HSE06 run on scandium copper phosphide ScCu4P2, thin film exposing the (11-20) face, thickness ≈ 8 Å, indices referred to the ordered cell, Au substituted for the outermost Cu finished: computed band gap Eg = 0.00 eV
HSE06 run on Pd3Ni7 (space group C2/m) finished: computed band gap Eg = 0.00 eV